Computed values

SevenNet-0 (machine-learned potential) predicts that PbCoF₄ (C2/m) has a V/N of 15.9 Å^3/atom. SCAN+rVV10 gives Ba₂Cr₄As₄N (Pmmm) (antiferromagnetic order between adjacent (100) planes) a net magnetic moment μ of 0.08 Bohr magnetons per atom. PET-OMat-S (machine-learned potential) predicts that SnSiGe₂ (Amm2) has a V/N of 25.8 Å^3/atom. BEEF-vdW predicts that Sc₆CoNi (Cmmm) (remark: doubtful: it includes the strain energy of another functional's geometry) has an E − E(I4/mmm ordering) of -1.080 meV/atom. DFT-PBEsol gives Rb4BeAsP (P1) a VRH shear modulus G of 7.40 GPa, an aggregate Young's modulus Y (VRH) of 19.25 GPa, a maximum phonon frequency at Γ (simulation cell) of 835.1 cm^-1, an E − E(R3m ordering) of 0.185 meV/atom, a Poisson's ratio (Voigt–Reuss–Hill average) of 0.301 and a v_L (polycrystal) of 2.941 km s⁻¹. DFT-r2SCAN gives Au₃Ag₂Zn (Cmmm) a density of states within about 0.4 eV of the Fermi energy of 0.261 states/eV per atom. HISS+SOC predicts that C₄H₉Cl₂F₃O₃PTeSb (P2₁/c) has a calculated lowest direct bandgap of 4.282 eV and a directionally averaged hole effective mass (harmonic mean) of 3.124 mₑ. DFT-PBEsol gives NpCuTe₂ (P2₁/c) a V/N of 23.6 Å^3/atom.